Calculated properties

Q: What does BEEF-vdW on rescaled rev-vdW-DF2 geometries give for Mo substituting for one Si atom at a depth of 0.6 Å in Co/Si-terminated CoSi(100) (remark: the same calculation in rev-vdW-DF2 missed its lab check on pure metals; the clean slab may be magnetic)?
A: The Mo_Si defect formation energy with chemical potentials from solid Mo and solid Si is 1.59 eV.

Task: estimate the rev-vdW-DF2 result for O in place of one Ir atom 4.4 Å below the Ir(111) surface (O relaxes off the site) (remark: this method missed its lab check on pure metals).
Answer: substitution energy of O for Ir (O referenced to gas-phase H₂O minus H₂, Ir to solid Ir) 4.18 eV

Task: estimate the r2SCAN+rVV10 on rescaled rev-vdW-DF2 geometries result for Si-terminated C54-TiSi₂(111) with one Ti atom 4.7 Å below the surface replaced by B (lattice constants ordered a < b < c, boron displaced from the site upon relaxation) (remark: the same calculation in rev-vdW-DF2 missed its lab check on pure metals; the clean surface is partly reconstructed; metastable, as the impurity lies lower away from the site).
Answer: substitutional impurity formation energy (μ_B set by gaseous BH₃ minus 3/2 H₂, μ_Ti by bulk solid Ti) 4.08 eV

Task: estimate the r2SCAN+rVV10 on rescaled rev-vdW-DF2 geometries result for Ag substituting for one Si atom at a depth of 1.4 Å in Si-terminated NiSi₂(111) (remark: the same calculation in rev-vdW-DF2 missed its lab check on pure metals).
Answer: Ag_Si defect formation energy with chemical potentials from solid Ag and solid Si 1.33 eV and segregation energy relative to the equivalent site 4.6 Å below the surface (negative if this site is favored) 0.63 eV

Task: estimate the RPBE on rescaled rev-vdW-DF2 geometries result for Al/Ni-terminated NiAl(110) with one outermost Al atom replaced by Cu (remark: the same calculation in rev-vdW-DF2 missed its lab check on pure metals).
Answer: Cu_Al defect formation energy with chemical potentials from solid Cu and solid Al 1.18 eV and segregation energy relative to the equivalent site 4.2 Å below the surface (negative if this site is favored) 0.13 eV

Q: What does BEEF-vdW on rescaled rev-vdW-DF2 geometries give for Sb substituting for one Al atom in the outermost atomic layer of Al-terminated Al₃Ta(110) (remark: the same calculation in rev-vdW-DF2 missed its lab check on pure metals)?
A: The substitutional impurity formation energy (μ_Sb set by gaseous SbH₃ minus 3/2 H₂, μ_Al by bulk solid Al) is -1.67 eV and the segregation energy relative to the equivalent site 5.3 Å below the surface (negative if this site is favored) is -1.88 eV.

Task: estimate the RPBE on rescaled rev-vdW-DF2 geometries result for B in place of one Si atom in the top plane of the Si-terminated MnP-type RhSi(011) surface (axes b < a < c) (remark: the same calculation in rev-vdW-DF2 missed its lab check on pure metals).
Answer: substitutional impurity formation energy (μ_B set by gaseous BH₃ minus 3/2 H₂, μ_Si by bulk solid Si) 0.43 eV and segregation energy relative to the equivalent site 4.2 Å below the surface (negative if this site is favored) -0.63 eV

Q: What does RPBE on rescaled rev-vdW-DF2 geometries give for the Ga_Al defect 2.1 Å beneath the Al/Co-terminated (110) surface of CoAl (remark: the same calculation in rev-vdW-DF2 missed its lab check on pure metals; run without spin, though it may be magnetic)?
A: The substitutional impurity formation energy (μ_Ga set by gaseous GaH₃ minus 3/2 H₂, μ_Al by bulk solid Al) is -0.52 eV and the segregation energy relative to the equivalent site 4.1 Å below the surface (negative if this site is favored) is -0.04 eV.

Task: estimate the r2SCAN+rVV10 on rescaled rev-vdW-DF2 geometries result for the Ru_Co defect 3.8 Å beneath the Si-terminated (111) surface of CoSi₂ (remark: the same calculation in rev-vdW-DF2 missed its lab check on pure metals; the thin clean slab is slightly more stable with its upper planes slid; a whole plane shifted sideways, so it may depend on the slab's size).
Answer: substitution energy ΔE_sub (Ru source: solid Ru, Co sink: bulk ferromagnetic Co) 0.64 eV

Task: estimate the RPBE on rescaled rev-vdW-DF2 geometries result for Ni substituting for one Al atom at a depth of 5.4 Å in Al-terminated Al₃Ti(110) (remark: the same calculation in rev-vdW-DF2 missed its lab check on pure metals).
Answer: substitution energy relative to bulk Al and ferromagnetic bulk Ni 0.40 eV

Task: estimate the BEEF-vdW on rescaled rev-vdW-DF2 geometries result for a single Ag dopant replacing a host atom 4.5 Å under the Pd(111) surface (remark: the same calculation in rev-vdW-DF2 missed its lab check on pure metals).
Answer: Ag_Pd defect formation energy with chemical potentials from solid Ag and solid Pd -0.07 eV

Task: estimate the RPBE on rescaled rev-vdW-DF2 geometries result for the Cu_Rh substitutional defect in the outermost plane of the stepped Rh(211) facet (remark: the same calculation in rev-vdW-DF2 missed its lab check on pure metals).
Answer: Cu_Rh defect formation energy with chemical potentials from solid Cu and solid Rh -0.33 eV and segregation energy relative to the equivalent site 4.5 Å below the surface (negative if this site is favored) -0.70 eV

Q: What does rev-vdW-DF2 give for Ge substituting for one Si atom at a depth of 3.3 Å in Ni/Si-terminated NiSi(010) (lattice constants ordered b < a < c) (remark: this method missed its lab check on pure metals)?
A: The Ge_Si defect formation energy with chemical potentials from solid Ge and solid Si is 0.46 eV and the segregation energy relative to the equivalent site 5.0 Å below the surface (negative if this site is favored) is -0.02 eV.

Q: What does r2SCAN+rVV10 on rescaled rev-vdW-DF2 geometries give for Sb in place of one Co atom in the top plane of the ferromagnetic Co(0001) surface (remark: the same calculation in rev-vdW-DF2 missed its lab check on pure metals)?
A: The incorporation energy of Sb in place of Co (Sb supplied by gaseous SbH₃ minus 3/2 H₂, removed atom added to the ferromagnetic Co crystal) is -2.82 eV and the segregation energy relative to the equivalent site 4.0 Å below the surface (negative if this site is favored) is -2.41 eV.

Task: estimate the BEEF-vdW on rescaled rev-vdW-DF2 geometries result for In substituting for one Si atom at a depth of 0.4 Å in Si-terminated NbSi₂(101̄2) (remark: the same calculation in rev-vdW-DF2 missed its lab check on pure metals).
Answer: substitutional impurity formation energy (μ_In set by gaseous InH₃ minus 3/2 H₂, μ_Si by bulk solid Si) -1.77 eV and segregation energy relative to the equivalent site 4.1 Å below the surface (negative if this site is favored) -1.83 eV

Task: estimate the RPBE on rescaled rev-vdW-DF2 geometries result for Cl in place of one Sc atom 4.8 Å below the Sc-terminated ScSi(010) surface (axes c < a < b, Cl relaxes off the site) (remark: the same calculation in rev-vdW-DF2 missed its lab check on pure metals; metastable, as a structure with a displaced host atom lies over 1 eV lower).
Answer: E_sub (Cl from HCl(g) − ½H₂(g), Sc to Sc(s)) 4.00 eV

Task: estimate the BEEF-vdW on rescaled rev-vdW-DF2 geometries result for Cu in place of one Si atom 4.5 Å below the Si-terminated hexagonal MoSi2(10-11) surface (remark: the same calculation in rev-vdW-DF2 missed its lab check on pure metals).
Answer: Cu_Si defect formation energy with chemical potentials from solid Cu and solid Si 1.18 eV

Task: estimate the BEEF-vdW on rescaled rev-vdW-DF2 geometries result for a single Cl dopant replacing a host atom 4.6 Å under the Mo(100) surface (remark: the same calculation in rev-vdW-DF2 missed its lab check on pure metals).
Answer: E_sub (Cl from HCl(g) − ½H₂(g), Mo to Mo(s)) 4.38 eV

Task: estimate the r2SCAN+rVV10 on rescaled rev-vdW-DF2 geometries result for Ge substituting for one Si atom at a depth of 4.4 Å in Si-terminated tetragonal WSi₂(112) (remark: the same calculation in rev-vdW-DF2 missed its lab check on pure metals).
Answer: Ge_Si defect formation energy with chemical potentials from solid Ge and solid Si 0.66 eV

Task: estimate the BEEF-vdW on rescaled rev-vdW-DF2 geometries result for Ru in place of one Al atom 2.3 Å below the Al-terminated θ-CuAl2(001) surface (remark: the same calculation in rev-vdW-DF2 missed its lab check on pure metals).
Answer: Ru_Al defect formation energy with chemical potentials from solid Ru and solid Al -0.16 eV and segregation energy relative to the equivalent site 4.7 Å below the surface (negative if this site is favored) 0.07 eV

Q: What does BEEF-vdW on rescaled rev-vdW-DF2 geometries give for Br in place of one Cu atom 3.7 Å below the Cu(110) surface (remark: the same calculation in rev-vdW-DF2 missed its lab check on pure metals)?
A: The E_sub (Br from HBr(g) − ½H₂(g), Cu to Cu(s)) is 2.25 eV.

Task: estimate the r2SCAN+rVV10 on rescaled rev-vdW-DF2 geometries result for the P_Si defect 2.6 Å beneath the Si/Ti-terminated (0001) surface of Ti₅Si₃ (remark: the same calculation in rev-vdW-DF2 missed its lab check on pure metals; the slab may have a lower magnetic state).
Answer: substitutional impurity formation energy (μ_P set by gaseous PH₃ minus 3/2 H₂, μ_Si by bulk solid Si) -1.20 eV and segregation energy relative to the equivalent site 5.1 Å below the surface (negative if this site is favored) 0.02 eV

Q: What does rev-vdW-DF2 give for a single Si dopant replacing a host atom 0.3 Å under the Ru(101̄1) surface (remark: this method missed its lab check on pure metals)?
A: The Si_Ru defect formation energy with chemical potentials from solid Si and solid Ru is -1.56 eV and the segregation energy relative to the equivalent site 4.4 Å below the surface (negative if this site is favored) is -1.21 eV.

Task: estimate the r2SCAN+rVV10 on rescaled rev-vdW-DF2 geometries result for Sn in place of one Pt atom 4.0 Å below the Si-terminated PtSi(011) surface (axes b < a < c) (remark: the same calculation in rev-vdW-DF2 missed its lab check on pure metals; metastable, as a structure with a displaced host atom lies lower).
Answer: Sn-for-Pt substitution energy vs. α-Sn(s) and Pt(s) 4.14 eV

Q: What does r2SCAN+rVV10 on rescaled rev-vdW-DF2 geometries give for the As_Mo defect 0.6 Å beneath the Si-terminated (110) surface of Mo₃Si (As moves off-site on relaxation) (remark: the same calculation in rev-vdW-DF2 missed its lab check on pure metals)?
A: The substitutional impurity formation energy (μ_As set by gaseous AsH₃ minus 3/2 H₂, μ_Mo by bulk solid Mo) is 0.05 eV and the segregation energy relative to the equivalent site 4.1 Å below the surface (negative if this site is favored) is -1.27 eV.

Task: estimate the r2SCAN+rVV10 on rescaled rev-vdW-DF2 geometries result for substitutional Hf at the Ru site 4.2 Å below the Ru/Si-terminated (110) surface of CsCl-type RuSi (remark: the same calculation in rev-vdW-DF2 missed its lab check on pure metals).
Answer: Hf_Ru defect formation energy with chemical potentials from solid Hf and solid Ru 2.02 eV

Q: What does rev-vdW-DF2 give for Cu in place of one W atom 3.1 Å below the W(100) surface (remark: this method missed its lab check on pure metals)?
A: The Cu_W defect formation energy with chemical potentials from solid Cu and solid W is 1.54 eV and the segregation energy relative to the equivalent site 4.6 Å below the surface (negative if this site is favored) is -0.10 eV.

Q: What does RPBE on rescaled rev-vdW-DF2 geometries give for Al in place of one Rh atom 2.3 Å below the Al/Rh-terminated RhAl(110) surface (remark: the same calculation in rev-vdW-DF2 missed its lab check on pure metals)?
A: The Al_Rh defect formation energy with chemical potentials from solid Al and solid Rh is 1.86 eV.

Q: What does RPBE on rescaled rev-vdW-DF2 geometries give for F in place of one N atom 2.1 Å below the TiN(100) surface (remark: the same calculation in rev-vdW-DF2 missed its lab check on pure metals; magnetic, but relaxed without spin)?
A: The substitution energy (F taken from gaseous HF minus ½ H2, N returned to gaseous NH3 minus 3/2 H2) is 2.19 eV and the segregation energy relative to the equivalent site 4.3 Å below the surface (negative if this site is favored) is 0.76 eV.

Q: What does BEEF-vdW on rescaled rev-vdW-DF2 geometries give for P substituted for one Ta atom 0.9 Å beneath the N-terminated (101̄1) surface of ε-TaN (P moves off-site on relaxation) (remark: the same calculation in rev-vdW-DF2 missed its lab check on pure metals; metastable, as a structure with a displaced host atom lies lower)?
A: The substitutional impurity formation energy (μ_P set by gaseous PH₃ minus 3/2 H₂, μ_Ta by bulk solid Ta) is 1.82 eV and the segregation energy relative to the equivalent site 3.3 Å below the surface (negative if this site is favored) is -2.08 eV.

Task: estimate the rev-vdW-DF2 result for F in place of one Si atom 3.4 Å below the Si/Ti-terminated TiSi(210) surface (axes b < c < a) (remark: this method missed its lab check on pure metals).
Answer: E_sub (F from HF(g) − ½H₂(g), Si to Si(s)) 1.22 eV and segregation energy relative to the equivalent site 5.0 Å below the surface (negative if this site is favored) -0.19 eV

Q: What does BEEF-vdW on rescaled rev-vdW-DF2 geometries give for B in place of one Al atom 2.7 Å below the Al-terminated γ-TiAl(110) surface (indices of the four-atom cell) (remark: the same calculation in rev-vdW-DF2 missed its lab check on pure metals)?
A: The substitutional impurity formation energy (μ_B set by gaseous BH₃ minus 3/2 H₂, μ_Al by bulk solid Al) is 0.86 eV and the segregation energy relative to the equivalent site 5.5 Å below the surface (negative if this site is favored) is 0.08 eV.